Formula & Space group & Functional & Formation energy [eV per atom] \\
\hline
As₃GaLa₂Ni₄ & P4̄m2, No. 115 & r²SCAN & -0.9 \\
Pb2FeIrO8 & Cmmm & r²SCAN & -1.0 \\